formula & space group & system & theory & remark & result & expt. \\
\hline
Ge5Sn7 & Cm, No. 8 & As_Sn center (site 2 of 7), 14.3% As & DFT (PBEsol) & - & unit-cell edge length a 22.18 Å; b 4.448 Å; length of lattice vector c 7.041 Å; avg. dopant–NN distance (4 neighbors) 2.585 Å; ΔV_atom/V_atom -2.235 % & - \\
PtSi4 & P4/nbm & - & DFT (PBE) & doubtful & average DOS within approximately ±0.2 eV of the Fermi level 0.291 states/eV per atom & - \\
(110) 3C-CSi surface & - & 12.3 Å film, hydrogen-capped & HSE06@PBE & - & calculated band gap 2.75 eV & bulk CSi (3C, F-43m): band gap = 2.39 eV (298 K) \\
Ge2SeTe & Cm & (010) surface, 12.1 Å film & DFT (PBEsol) & - & ionization potential (IP) 4.73 eV & - \\
TaMo2N3 & R32 & - & DFT (r2SCAN) & - & average DOS within approximately ±0.4 eV of the Fermi level 0.492 states/eV per atom; enthalpy of mixing ΔH_mix from the P-6m2 end members MoN and TaN -2.979 meV/atom & - \\
B19 WIr & Pmma & - & DFT (r2SCAN) & - & enthalpy of formation -0.30 eV/atom & - \\
CoNiRu2Si8 & C2/m, No. 12 & - & MACE-MPA-0 (machine-learned potential) & - & mean atomic volume 14.1 Å³/atom & - \\
(010) Ge2NOP surface & Cc, No. 9 & 6.2 Å film & AM05 & doubtful: it includes the strain energy of another functional's geometry & surface formation energy 0.67 J m-2 & - \\
(010) Cd2S2SeZn surface & Imm2, No. 44 & 6.1 Å film & DFT (PBEsol) & - & avg. NN distance rNN 2.391 Å; z_max − z_min of the slab's atomic positions 4.130 Å; minimum interatomic distance 2.322 Å & - \\
B20 NiSi & P213 & (001) surface, 4.5 Å film & DFT (LDA) & - & average DOS within approximately ±0.2 eV of the Fermi level 0.389 states/eV per atom & - \\
Br4MnZn & P2/m, No. 10 & 2D sheet, 2 layers & rev-vdW-DF2 & - & largest single-site spin moment (m_max) 4.387 μB & - \\
Ni23B6 & Fm-3m & - & DFT (PBE) & - & enthalpy of formation -0.19 eV/atom & - \\
skippenite (Bi2Se2Te) & - & 2D sheet, 3 layers & PBE+D3(BJ) & - & electron affinity 4.80 eV & - \\
MoP & - & thin (11-20)-oriented layer, about 10 Å thick, with N for the outermost P & DFT (PBE) & - & calculated band gap 0.00 eV & - \\
Nb3Sb & Pm-3n & - & LAK & - & average DOS within approximately ±0.4 eV of the Fermi level 0.525 states/eV per atom & - \\
TiRuO4 & Cmmm & (010) surface, 13.3 Å film & hybrid DFT (HSE06) & - & largest single-site spin moment (m_max) 1.174 μB & - \\